Heusler Cu2HfAl [Fm-3m] by DFT-r2SCAN → density ρ 9.49 g/cm3, decomposition energy ΔEd (compound minus competing phases) 10 meV per atom, E_coh 4.82 eV per atom, N(EF) 0.28 per eV per atom
AuK₂Sb [Cmcm] by DFT-r2SCAN → density ρ 4.85 g/cm3, decomposition energy ΔEd (compound minus competing phases) -42 meV per atom, E_coh 2.54 eV per atom
HfSn2 [P6/mmm] by G0W0 from r2SCAN → G0W0 quasiparticle lifetime of electrons 2 eV above the Fermi level 8.01 fs, G0W0 electron inelastic mean free path at 2 eV 6.0 nm, G0W0 electron inelastic mean free path at 5 eV 1.4 nm, hot-hole lifetime at 2 eV (G0W0) 6.4 fs, inelastic scattering length of holes at 2 eV in the G0W0 approximation 4.9 nm
Ti₃ON [R3c] by DFT-r2SCAN → electrical resistivity due to phonon scattering at room temperature in the direction of highest conductivity (r²SCAN plus any spin-orbit coupling correction) 65.29 μΩ-cm
Er5BS4 [I4/m] by anisotropic Eliashberg theory in r2SCAN → Tc (anisotropic Eliashberg, r2SCAN, any SOC correction included) 0.0 K
CuAl3As2Se2 [P-4m2] by DFT-HSE06 → HSE06 conduction-band complexity factor 2.7, HSE06 electron effective mass along the lightest direction 0.29 m0, largest principal electron effective mass (HSE06) 3.82 m0, smallest HSE06-calculated vertical energy difference between the electron band and the next band near the CB edge 0.00 eV, assured Fermi surface complexity factor for electrons from HSE06 2.6, assured DOS mass md* for electrons from HSE06 0.78 m0
GaAuCa [Pnma] by Meep, on r2SCAN → wire-grid polarisation extinction ratio for 193 nm light 11.9 dB, transmittance of the wire-grid polariser at a wavelength of 193 nm 24 %
TaDyN₂(010) surface [Pnma] by DFT-r2SCAN → work function φ 3.5 eV
Zr₃HfO [Pm3̄m] by anisotropic Eliashberg theory in r2SCAN → superconducting transition temperature from anisotropic Eliashberg theory with the r2SCAN functional 0.6 K
Mg2In7 [P-31m], (10-10) surface by DFT-r2SCAN → surface energy σ 0.4 J/m2
Sr6CdHf(BO3)6 [R-3] by r2SCANh → calculated lowest direct bandgap 5.90 eV, density ρ 4.85 g/cm3, decomposition energy ΔEd (compound minus competing phases) -1 meV per atom
SnBe₂GeP₄(211) surface [I4̄] by DFT-r2SCAN (remark: may be polar) → surface energy σ 1.2 J/m2